Relaxed structures from a DFT study of these cases:
- Al on Ni's site in NiSi2 (Fm-3m)
- Al on Si's site in NiSi2 (Fm-3m)
- an added Al atom in NiSi2 (Fm-3m)
- Al on Si's site near Si on Ni's site in NiSi2 (Fm-3m)

They can include metastable forms and reference structures, such as a clean host or a free molecule. Learned potentials proposed many of the starting structures, and made any amorphous part.

A periodic cell (AlNi64Si128), relaxed in r2SCAN:
193
Lattice="0 10.7726 10.7726 10.7726 0 10.7726 10.7726 10.7726 0" pbc="T T T"
Al 1.461 1.461 1.342
Si 9.162 9.162 1.294
Si 4.061 4.061 1.369
Si 6.685 6.685 1.362
Ni 10.606 10.606 1.904
Ni 5.4 2.703 2.71
Ni 2.703 5.4 2.71
Ni 8.077 5.382 2.705
Ni 5.382 8.077 2.705
Ni 10.765 8.089 2.685
Ni 8.089 10.765 2.685
Si 4.044 4.044 4.049
Si 6.737 6.737 4.049
Si 9.426 6.744 4.038
Si 6.744 9.426 4.038
Si 4.056 1.356 4.056
Si 6.74 4.042 4.055
Si 1.356 4.056 4.056
Si 4.042 6.74 4.055
Si 9.443 9.443 4.082
Si 12.127 9.436 4.079
Si 9.436 12.127 4.079
Si 12.124 12.124 4.06
Ni 5.392 0.006 5.396
Ni 2.704 2.704 5.402
Ni 8.086 2.696 5.401
Ni 0.006 5.392 5.396
Ni 5.392 5.392 5.392
Ni 10.775 5.405 5.376
Ni 2.696 8.086 5.401
Ni 8.083 8.083 5.395
Ni 13.465 8.076 5.394
Ni 5.405 10.775 5.376
Ni 10.782 10.782 5.44
Ni 8.076 13.465 5.394
Si 6.721 1.357 6.728
Si 4.045 4.045 6.733
Si 6.736 4.047 6.735
Si 9.43 4.063 6.723
Si 1.357 6.721 6.728
Si 4.047 6.736 6.735
Si 6.74 6.74 6.728
Si 9.431 6.741 6.73
Si 12.119 6.739 6.73
Si 4.063 9.43 6.723
Si 6.741 9.431 6.73
Si 14.807 9.431 6.727
Si 6.739 12.119 6.73
Si 14.818 12.125 6.737
Si 9.431 14.807 6.727
Si 12.125 14.818 6.737
Si 9.428 9.428 6.751
Si 12.13 9.427 6.754
Si 9.427 12.13 6.754
Si 12.132 12.132 6.751
Ni 5.383 2.705 8.079
Ni 10.783 2.738 8.059
Ni 2.705 5.383 8.079
Ni 8.081 5.403 8.072
Ni 5.403 8.081 8.072
Ni 10.777 8.078 8.087
Ni 2.738 10.783 8.059
Ni 8.078 10.777 8.087
Ni 13.48 10.778 8.092
Ni 18.801 10.765 8.052
Ni 10.778 13.48 8.092
Ni 10.765 18.801 8.052
Si 9.315 1.457 9.339
Si 1.457 9.315 9.339
Si 6.715 4.073 9.406
Si 9.429 4.078 9.416
Si 12.136 4.076 9.42
Si 4.073 6.715 9.406
Si 6.738 6.738 9.425
Si 9.427 6.74 9.428
Si 12.125 6.736 9.424
Si 14.804 6.728 9.423
Si 4.078 9.429 9.416
Si 6.74 9.427 9.428
Si 9.429 9.429 9.431
Si 12.124 9.428 9.431
Si 14.81 9.42 9.427
Si 17.449 9.408 9.397
Si 4.076 12.136 9.42
Si 6.736 12.125 9.424
Si 9.428 12.124 9.431
Si 12.125 12.125 9.432
Si 14.816 12.129 9.431
Si 17.48 12.126 9.419
Si 6.728 14.804 9.423
Si 9.42 14.81 9.427
Si 12.129 14.816 9.431
Si 14.816 14.816 9.429
Si 9.408 17.449 9.397
Si 12.126 17.48 9.419
Ni 8.028 2.763 10.752
Ni 5.392 5.392 10.773
Ni 10.778 5.398 10.775
Ni 2.763 8.028 10.752
Ni 8.081 8.081 10.776
Ni 13.469 8.075 10.777
Ni 5.398 10.778 10.775
Ni 10.776 10.776 10.773
Ni 16.158 10.772 10.776
Ni 8.075 13.469 10.777
Ni 13.472 13.472 10.779
Ni 10.772 16.158 10.776
Si 9.422 4.092 12.125
Si 12.134 4.066 12.124
Si 6.736 6.736 12.121
Si 9.428 6.746 12.127
Si 12.124 6.734 12.13
Si 14.814 6.729 12.123
Si 4.092 9.422 12.125
Si 6.746 9.428 12.127
Si 9.431 9.431 12.127
Si 12.12 9.429 12.126
Si 14.802 9.426 12.127
Si 17.459 9.403 12.11
Si 4.066 12.134 12.124
Si 6.734 12.124 12.13
Si 9.429 12.12 12.126
Si 12.121 12.121 12.126
Si 14.812 12.121 12.126
Si 17.493 12.131 12.115
Si 6.729 14.814 12.123
Si 9.426 14.802 12.127
Si 12.121 14.812 12.126
Si 14.819 14.819 12.123
Si 17.49 14.84 12.129
Si 9.403 17.459 12.11
Si 12.131 17.493 12.115
Si 14.84 17.49 12.129
Si 20.073 12.328 12.16
Si 12.328 20.073 12.16
Ni 8.075 5.399 13.474
Ni 5.399 8.075 13.474
Ni 10.777 8.081 13.476
Ni 8.081 10.777 13.476
Ni 13.468 10.775 13.474
Ni 10.775 13.468 13.474
Ni 16.166 13.469 13.47
Ni 21.521 13.533 13.512
Ni 13.469 16.166 13.47
Ni 13.533 21.521 13.512
Si 9.429 6.735 14.822
Si 12.124 6.738 14.826
Si 6.735 9.429 14.822
Si 9.428 9.428 14.821
Si 12.124 9.428 14.821
Si 14.814 9.428 14.821
Si 6.738 12.124 14.826
Si 9.428 12.124 14.821
Si 12.123 12.123 14.819
Si 14.818 12.123 14.816
Si 17.52 12.117 14.807
Si 9.428 14.814 14.821
Si 12.123 14.818 14.816
Si 14.812 14.812 14.81
Si 17.51 14.813 14.817
Si 20.188 14.842 14.84
Si 12.117 17.52 14.807
Si 14.813 17.51 14.817
Si 17.507 17.507 14.816
Si 14.842 20.188 14.84
Ni 10.776 10.776 16.162
Ni 13.47 13.47 16.162
Ni 16.157 16.157 16.152
Ni 18.848 18.848 16.163
Si 9.425 9.425 17.497
Si 12.117 9.429 17.509
Si 9.429 12.117 17.509
Si 12.124 12.124 17.504
Si 14.833 12.124 17.49
Si 12.124 14.833 17.49
Si 14.816 14.816 17.501
Si 17.501 14.802 17.486
Si 14.802 17.501 17.486
Si 17.498 17.498 17.495
Si 20.188 17.487 17.495
Si 17.487 20.188 17.495
Ni 16.173 13.469 18.836
Ni 18.837 16.128 18.826
Ni 13.469 16.173 18.836
Ni 16.128 18.837 18.826
Si 17.442 17.442 20.14
Si 20.045 20.045 20.114
Si 12.24 12.24 20.151
Si 14.842 14.842 20.159
Si 10.743 10.743 21.273
Ni 13.559 13.559 21.512
Ni 16.145 16.145 21.542
Ni 18.72 18.72 21.476

A periodic cell (AlNi64Si128), relaxed in r2SCAN:
193
Lattice="0 10.7726 10.7726 10.7726 0 10.7726 10.7726 10.7726 0" pbc="T T T"
Si 1.353 1.344 1.346
Si 4.046 4.034 1.342
Si 6.736 6.726 1.346
Si 9.427 9.425 1.402
Ni 0.002 2.677 2.68
Ni 2.701 5.378 2.683
Ni 5.403 8.077 2.68
Ni 8.075 10.778 2.702
Ni 10.771 8.081 2.764
Si 4.045 1.337 4.023
Si 1.357 4.017 4.017
Si 4.044 4.035 4.031
Si 6.742 4.034 4.023
Si 4.062 6.723 4.017
Si 6.74 6.731 4.03
Si 6.736 9.423 4.035
Si 9.429 12.116 4.035
Si 12.121 12.112 4.03
Si 9.419 6.722 4.066
Si 9.418 9.434 4.07
Si 12.13 9.433 4.066
Ni 2.705 2.67 5.365
Ni 5.41 5.374 5.365
Ni 8.067 8.077 5.398
Ni 10.775 10.786 5.398
Si 6.705 1.375 6.695
Si 4.076 4.003 6.691
Si 6.739 4.035 6.724
Si 9.423 4.036 6.733
Al 1.429 6.651 6.665
Si 4.071 6.721 6.709
Si 6.727 6.725 6.732
Si 9.425 6.729 6.736
Si 12.122 6.73 6.736
Si 4.081 9.431 6.708
Si 6.732 9.43 6.734
Si 9.426 9.426 6.736
Si 12.123 9.427 6.736
Si 14.816 9.429 6.733
Si 6.736 12.116 6.727
Si 9.422 12.12 6.734
Si 12.128 12.125 6.732
Si 14.817 12.114 6.724
Si 9.422 14.772 6.708
Si 12.131 14.781 6.709
Ni 8.001 0.078 8.047
Ni 5.392 2.688 8.069
Ni 10.775 2.692 8.082
Ni 2.796 5.284 8.06
Ni 8.076 5.381 8.078
Ni 5.389 8.077 8.082
Ni 10.774 8.079 8.078
Ni 16.16 8.077 8.082
Ni 8.078 10.774 8.079
Ni 13.471 10.776 8.078
Ni 10.775 13.463 8.082
Si 9.414 1.385 9.424
Si 6.729 4.038 9.423
Si 9.426 4.046 9.428
Si 12.124 4.043 9.428
Si 4.06 6.715 9.417
Si 6.737 6.731 9.428
Si 9.428 6.732 9.427
Si 12.12 6.732 9.427
Si 14.809 6.728 9.428
Si 4.068 9.433 9.416
Si 6.741 9.424 9.428
Si 9.428 9.424 9.427
Si 12.12 9.424 9.427
Si 14.806 9.426 9.428
Si 17.467 9.438 9.424
Si 1.511 9.61 9.427
Si 4.067 12.137 9.425
Si 6.733 12.119 9.423
Si 9.428 12.112 9.428
Si 12.122 12.115 9.428
Si 14.814 12.123 9.423
Si 17.479 12.145 9.434
Si 6.715 14.786 9.425
Si 9.419 14.785 9.416
Si 12.137 14.792 9.417
Si 14.847 14.778 9.439
Si 9.242 17.341 9.427
Si 12.262 17.363 9.353
Ni 10.735 18.89 10.151
Ni 10.776 5.384 10.775
Ni 2.68 8.077 10.753
Ni 8.081 8.077 10.773
Ni 13.468 8.077 10.775
Ni 18.841 8.083 10.784
Ni 5.389 10.772 10.773
Ni 10.775 10.771 10.773
Ni 16.154 10.78 10.777
Ni 21.542 10.784 10.784
Ni 2.7 13.46 10.77
Ni 8.08 13.463 10.773
Ni 13.467 13.464 10.776
Ni 18.845 13.471 10.777
Ni 5.392 16.152 10.77
Ni 10.775 16.172 10.753
Ni 16.16 16.158 10.776
Si 9.427 4.037 12.119
Si 12.123 4.033 12.117
Si 6.731 6.732 12.116
Si 9.425 6.729 12.117
Si 12.124 6.728 12.122
Si 14.82 6.729 12.117
Si 4.038 9.42 12.111
Si 6.734 9.424 12.119
Si 9.428 9.424 12.116
Si 12.123 9.427 12.117
Si 14.815 9.425 12.119
Si 17.503 9.431 12.121
Si 4.043 12.115 12.12
Si 6.737 12.115 12.118
Si 9.428 12.118 12.119
Si 12.12 12.121 12.116
Si 14.81 12.123 12.118
Si 17.505 12.12 12.123
Si 20.193 12.121 12.121
Si 6.737 14.809 12.12
Si 9.432 14.814 12.111
Si 12.118 14.819 12.108
Si 14.812 14.813 12.119
Si 17.502 14.814 12.118
Si 14.806 17.507 12.108
Si 9.432 17.51 12.164
Si 12.111 17.514 12.158
Si 12.114 20.193 12.164
Ni 8.072 5.383 13.455
Ni 5.377 8.076 13.455
Ni 10.776 8.076 13.451
Ni 2.7 10.768 13.467
Ni 8.082 10.77 13.463
Ni 13.469 10.78 13.455
Ni 5.39 13.462 13.461
Ni 10.776 13.475 13.455
Ni 16.158 13.467 13.461
Ni 8.084 16.152 13.467
Ni 13.467 16.158 13.463
Si 9.427 6.725 14.79
Si 12.124 6.729 14.803
Si 6.725 9.423 14.796
Si 9.434 9.418 14.798
Si 12.127 9.425 14.79
Si 14.842 9.443 14.781
Si 6.735 12.117 14.803
Si 9.43 12.127 14.796
Si 12.126 12.129 14.795
Si 14.817 12.12 14.802
Si 17.505 12.119 14.799
Si 9.432 14.811 14.807
Si 12.12 14.815 14.804
Si 14.809 14.816 14.796
Si 17.505 14.808 14.802
Si 20.182 14.783 14.781
Si 12.128 17.497 14.837
Si 14.81 17.504 14.804
Si 17.496 17.499 14.795
Si 14.814 20.193 14.807
Ni 13.537 8.104 16.098
Ni 5.381 10.77 16.143
Ni 10.783 10.796 16.139
Ni 16.179 10.781 16.143
Ni 18.843 13.446 16.143
Ni 8.082 13.471 16.143
Ni 13.474 13.476 16.14
Ni 21.521 16.088 16.098
Ni 16.148 16.151 16.14
Ni 18.829 18.842 16.139
Ni 10.774 16.145 16.169
Ni 13.48 18.85 16.169
Si 9.31 9.542 17.433
Si 12.226 9.483 17.434
Si 20.142 17.398 17.434
Si 9.425 12.147 17.49
Si 12.13 12.146 17.485
Si 14.845 12.146 17.468
Si 12.127 14.807 17.504
Si 14.814 14.811 17.497
Si 17.479 14.78 17.468
Si 14.818 17.498 17.504
Si 17.479 17.495 17.485
Si 17.478 20.2 17.49
Si 10.719 8.133 18.716
Ni 13.539 10.835 18.805
Ni 16.161 13.464 18.842
Ni 18.79 16.085 18.805
Ni 13.471 16.153 18.851
Si 12.132 12.141 20.191
Si 14.817 14.808 20.194
Si 17.483 17.493 20.191
Si 19.996 20.401 20.235

A periodic cell (AlNi63Si128), relaxed in r2SCAN:
192
Lattice="0 10.7726 10.7726 10.7726 0 10.7726 10.7726 10.7726 0" pbc="T T T"
Ni 5.388 5.388 0.001
Al 1.384 1.384 1.384
Si 4.053 4.053 1.355
Si 6.72 6.72 1.355
Si 9.346 9.346 1.401
Ni 5.397 2.701 2.701
Ni 2.701 5.397 2.701
Ni 8.081 5.387 2.698
Ni 5.387 8.081 2.698
Ni 10.778 8.061 2.715
Ni 8.061 10.778 2.715
Si 4.04 4.04 4.04
Si 6.737 4.044 4.044
Si 4.044 6.737 4.044
Si 6.734 6.734 4.041
Si 9.426 6.729 4.048
Si 6.729 9.426 4.048
Si 12.124 12.124 4.046
Si 4.053 1.355 4.053
Si 1.355 4.053 4.053
Si 9.428 9.428 4.053
Si 12.126 9.424 4.056
Si 9.424 12.126 4.056
Ni 5.388 0.001 5.388
Ni 2.701 2.701 5.397
Ni 8.081 2.698 5.387
Ni 0.001 5.388 5.388
Ni 5.387 5.387 5.387
Ni 10.773 5.386 5.386
Ni 2.698 8.081 5.387
Ni 8.078 8.078 5.39
Ni 5.386 10.773 5.386
Ni 10.773 10.773 5.396
Si 6.72 1.355 6.72
Si 4.044 4.044 6.737
Si 6.734 4.041 6.734
Si 9.426 4.048 6.729
Si 1.355 6.72 6.72
Si 4.041 6.734 6.734
Si 6.733 6.733 6.733
Si 9.426 6.731 6.731
Si 12.118 6.731 6.731
Si 4.048 9.426 6.729
Si 6.731 9.426 6.731
Si 9.424 9.424 6.734
Si 12.121 9.423 6.732
Si 14.812 9.425 6.728
Si 6.731 12.118 6.731
Si 9.423 12.121 6.732
Si 12.122 12.122 6.727
Si 14.818 12.121 6.732
Si 9.425 14.812 6.728
Si 12.121 14.818 6.732
Ni 5.387 2.698 8.081
Ni 10.778 2.715 8.061
Ni 2.698 5.387 8.081
Ni 8.078 5.39 8.078
Ni 5.39 8.078 8.078
Ni 10.773 8.077 8.077
Ni 2.715 10.778 8.061
Ni 8.077 10.773 8.077
Ni 13.469 10.773 8.075
Ni 10.773 13.469 8.075
Si 9.346 1.401 9.346
Si 1.401 9.346 9.346
Si 6.729 4.048 9.426
Si 9.428 4.053 9.428
Si 12.126 4.056 9.424
Si 4.048 6.729 9.426
Si 6.731 6.731 9.426
Si 9.424 6.734 9.424
Si 12.121 6.732 9.423
Si 14.812 6.728 9.425
Si 4.053 9.428 9.428
Si 6.734 9.424 9.424
Si 9.425 9.425 9.425
Si 12.12 9.425 9.425
Si 14.81 9.422 9.422
Si 17.48 9.418 9.418
Si 4.056 12.126 9.424
Si 6.732 12.121 9.423
Si 9.425 12.12 9.425
Si 12.12 12.12 9.424
Si 14.812 12.122 9.423
Si 17.495 12.118 9.423
Si 6.728 14.812 9.425
Si 9.422 14.81 9.422
Si 12.122 14.812 9.423
Si 14.815 14.815 9.426
Si 9.418 17.48 9.418
Si 12.118 17.495 9.423
Ni 8.061 2.715 10.778
Ni 5.386 5.386 10.773
Ni 10.773 5.396 10.773
Ni 2.715 8.061 10.778
Ni 8.077 8.077 10.773
Ni 13.469 8.075 10.773
Ni 5.396 10.773 10.773
Ni 10.771 10.771 10.771
Ni 16.15 10.771 10.771
Ni 8.075 13.469 10.773
Ni 13.469 13.469 10.772
Ni 10.771 16.15 10.771
Si 12.124 4.046 12.124
Si 9.424 4.056 12.126
Si 6.731 6.731 12.118
Si 9.423 6.732 12.121
Si 12.122 6.727 12.122
Si 14.818 6.732 12.121
Si 4.056 9.424 12.126
Si 6.732 9.423 12.121
Si 9.425 9.425 12.12
Si 12.12 9.424 12.12
Si 14.812 9.423 12.122
Si 17.495 9.423 12.118
Si 4.046 12.124 12.124
Si 6.727 12.122 12.122
Si 9.424 12.12 12.12
Si 12.12 12.12 12.12
Si 14.814 12.121 12.121
Si 17.498 12.12 12.12
Si 6.732 14.818 12.121
Si 9.423 14.812 12.122
Si 12.121 14.814 12.121
Si 14.815 14.815 12.121
Si 17.5 14.819 12.122
Si 9.423 17.495 12.118
Si 12.12 17.498 12.12
Si 14.819 17.5 12.122
Si 20.177 12.18 12.18
Si 12.18 20.177 12.18
Ni 10.773 8.075 13.469
Ni 8.075 10.773 13.469
Ni 13.469 10.772 13.469
Ni 10.772 13.469 13.469
Ni 16.158 13.468 13.468
Ni 21.523 13.525 13.525
Ni 13.468 16.158 13.468
Ni 18.844 16.166 13.467
Ni 16.166 18.844 13.467
Ni 13.525 21.523 13.525
Si 9.425 6.728 14.812
Si 12.121 6.732 14.818
Si 6.728 9.425 14.812
Si 9.422 9.422 14.81
Si 12.122 9.423 14.812
Si 14.815 9.426 14.815
Si 6.732 12.121 14.818
Si 9.423 12.122 14.812
Si 12.121 12.121 14.814
Si 14.815 12.121 14.815
Si 17.5 12.122 14.819
Si 9.426 14.815 14.815
Si 12.121 14.815 14.815
Si 14.811 14.811 14.811
Si 17.505 14.812 14.812
Si 20.182 14.832 14.832
Si 12.122 17.5 14.819
Si 14.812 17.505 14.812
Si 17.501 17.501 14.809
Si 14.832 20.182 14.832
Ni 10.771 10.771 16.15
Ni 18.843 18.843 16.148
Ni 13.468 13.468 16.158
Ni 18.844 13.467 16.166
Ni 16.156 16.156 16.156
Ni 13.467 18.844 16.166
Si 9.418 9.418 17.48
Si 12.118 9.423 17.495
Si 9.423 12.118 17.495
Si 12.12 12.12 17.498
Si 14.819 12.122 17.5
Si 12.122 14.819 17.5
Si 14.812 14.812 17.505
Si 17.501 14.809 17.501
Si 14.809 17.501 17.501
Si 17.501 17.501 17.501
Si 20.186 17.489 17.489
Si 17.489 20.186 17.489
Ni 16.166 13.467 18.844
Ni 18.843 16.148 18.843
Ni 13.467 16.166 18.844
Ni 16.148 18.843 18.843
Ni 21.538 18.806 18.806
Ni 18.806 21.538 18.806
Si 20.099 20.099 20.099
Si 12.18 12.18 20.177
Si 14.832 14.832 20.182
Si 17.489 17.489 20.186
Ni 13.525 13.525 21.523
Ni 18.806 18.806 21.538
Si 21.487 21.487 21.487
